Calculated properties

In experiments on SnSe2 (P-3m1), the electron affinity is 5.18 eV (n-type). According to PBE+D3(BJ), a two-dimensional structure of 1T-tin diselenide (3L) has an electron affinity of 5.26 eV. At the DFT (PBE) level, the (010) facet of ordered Ge2.5Si1.5C (Cm, monoclinic) (7.3 Å thick) shows an electron affinity of 4.48 eV. Experimentally, In2O3 (Ia-3) has an electron affinity of 4.5 eV. According to AM05, the (0001) facet of corundum-type indium oxide (R-3c, rhombohedral) (4.9 Å thick) has an electron affinity of 4.22 eV. According to DFT-LDA, a sheet of Zr2TiSnN4Cl4 (Fmm2) (1 layer) has an electron affinity of 5.54 eV.